Simulation summary

- Ge$_{4}$Sc$_{2}$Ta$_{3}$ [P2$_{1}$/c], (11$\bar{3}$) slab: DFT (r2SCAN) surface energy 1.96 J/m2
- ferroelectric LN [R3c], (02$\bar{2}$1) slab: DFT (r2SCAN) surface energy 1.17 J/m2
- Cs$_{12}$F$_{28}$FeIr$_{3}$ [Immm], (31$\bar{2}$) slab: DFT (r2SCAN) (remark: perhaps lowered by a distortion) surface energy 0.23 J/m2
- Ta2Be3Al [P63/mmc], (11-20) surface: DFT (r2SCAN) surface energy 2.73 J/m2
- Ca$_{7}$CrCu$_{16}$S$_{16}$ [C2/m], (20$\bar{1}$) slab: DFT (r2SCAN) surface energy 0.37 J/m2
- CuHf$_{4}$Ru [F$\bar{4}$3m], (210) slab: DFT (r2SCAN) surface energy 2.16 J/m2
- CoCuZr [Cmcm], (021) slab, no spin: DFT (r2SCAN) surface energy 2.04 J/m2
- Rb2KGdI6 [C2], (11-2)-oriented surface: r²SCAN+rVV10 (remark: perhaps lowered by a distortion) surface energy 0.18 J/m2
- Cu$_{3}$K$_{3}$P$_{2}$ [R$\bar{3}$m], (0001) slab: r²SCAN+rVV10 surface energy 0.40 J/m2
- NiO$_{6}$TeTi [P$\bar{3}$1c], (0001) slab: r²SCAN+U surface energy 0.68 J/m2
- HfN$_{4}$Zr$_{3}$ [R$\bar{3}$m], (01$\bar{1}$8) slab: DFT-PBEsol surface energy 1.63 J/m2
- AlGa$_{7}$Sb$_{8}$ [F$\bar{4}$3m], (331) slab: DFT (r2SCAN) (remark: may be polar) surface energy 0.71 J/m2
- GeIn$_{8}$O$_{28}$Si$_{7}$ [Cm], (11$\bar{2}$) slab: DFT (r2SCAN) surface energy 1.30 J/m2
- ErCu3Se3 [P-31m], (21-31)-oriented surface: DFT (r2SCAN) surface energy 0.47 J/m2
- La$_{5}$Pb$_{3}$ [P6$_{3}$/mcm], (0001) slab: DFT (LDA) surface energy 0.82 J/m2
- NbFeP [Pnma], (210) surface, no spin: DFT (r2SCAN) surface energy 2.38 J/m2